V13Cr3 (space group Amm2), neutral H interstitial, 32-atom cell, Cr-rich; DFT-PBEsol; formation energy: -0.50 eV
Ga3Al4P7 (space group R3), neutral P vacancy (next to 2 Al and 2 Ga), 28-atom cell, from the pure elements; MACE-MPA-0 (machine-learned potential); formation energy: 3.01 eV